Computed values

[DFT (PBEsol)] CaMg2Cu3 (P4/mmm) (remark: without LO-TO splitting): highest zone-center phonon frequency = 278 cm-1
[hybrid DFT (HSE06)] SnGe2SiTe8 (P-4): calculated band gap = 1.3 eV
[DFT (LDA)] NaCaLuH6 (P-6), pressurized to 5 GPa: calculated band gap = 2.9 eV
[DFT (PBEsol)] α-Ti (remark: doubtful): resistivity from phonons at 300 K (in the basal plane) = 57.64 μΩ cm, resistivity from phonons at 300 K (along c) = 53.59 μΩ cm, electron-phonon coupling constant λ = 0.726, electrons' mean free path at 300 K = 2.389 nm; vs measured: resistivity 46.9 μΩ cm (hcp (α), single crystal, in the basal plane, 300 K), resistivity 48 μΩ cm (hexagonal, single crystal, along c, 298 K), electron–phonon coupling constant 0.38 (empirical, from tunnelling, Tc and specific heat)
[PET-OMAD-S+D3(BJ) (machine-learned potential)] SrZnSi2N4 (I-4) (remark: without LO-TO splitting): highest zone-center phonon frequency = 896 cm-1
[DFT (r2SCAN)] SrCa2MgO4 (Cmmm): mean electronic relative permittivity = 3.515, long-wavelength refractive index (mean over directions) = 1.875
[hybrid DFT (HSE06)] Na4AuIBrCl (P2/m), -1.6% uniaxial strain along [001]: calculated smallest direct gap = 2.903 eV
[hybrid DFT (HSE06)] CoAsS4 (C2/m): calculated band gap = 0.7 eV